{"formula": "Fm-3m Pt(111) grown on P6_3/mmc Ti2AlN(0001)", "xc": "r2SCAN+rVV10", "interfacial work of separation [J m-2]": 6.58, "shortest nearest-neighbor distance across the interface [Å]": 2.40, "work function difference (Pt minus Ti2AlN) [eV]": 0.888}
{"formula": "P-3m1 SnSe2(0001) on Fm-3m BaO(100)", "xc": "r2SCAN+rVV10", "interfacial work of separation [J m-2]": 0.446, "shortest nearest-neighbor distance across the interface [Å]": 3.43, "interface dipole potential [eV]": 1.98}
{"formula": "Pm-3m YZn(100) on Fm-3m BaTe(100)", "xc": "r2SCAN+rVV10", "remark": "this method failed a lab check: work of separation", "interfacial work of separation [J m-2]": 0.922}
{"formula": "P-6m2 WC(10-10) grown on P6_3/mmc Er(10-10)", "xc": "r2SCAN+rVV10", "interfacial work of separation [J m-2]": 3.93, "shortest nearest-neighbor distance across the interface [Å]": 2.43, "work function difference (WC minus Er) [eV]": 1.88}
{"formula": "I41/amd Sn(110) on Fm-3m PaAs(100), fit 2", "xc": "r2SCAN+rVV10", "interfacial work of separation [J m-2]": 1.40, "shortest nearest-neighbor distance across the interface [Å]": 3.14, "work function difference (Sn minus PaAs) [eV]": 1.25}
{"formula": "Ca(001)/Ti2N(111) (anti-rutile type)", "xc": "r2SCAN+rVV10", "interfacial work of separation [J m-2]": 1.33, "adhesion energy Wad (capped at twice the metal's surface energy) [J m-2]": 1.10, "Young contact angle θY [degrees]": 0, "interface spacing [Å]": 2.50}
{"formula": "Cmcm TaB(001) grown on Fm-3m Cu(111)", "xc": "r2SCAN+rVV10", "interfacial work of separation [J m-2]": 3.79, "shortest nearest-neighbor distance across the interface [Å]": 2.15, "work function difference (TaB minus Cu) [eV]": -1.17}
{"formula": "R-3m NaRhO2(0001) on R-3c RhF3(01-12)", "xc": "r2SCAN+rVV10", "interfacial work of separation [J m-2]": 1.71, "shortest nearest-neighbor distance across the interface [Å]": 2.14, "interface dipole potential [eV]": -5.78}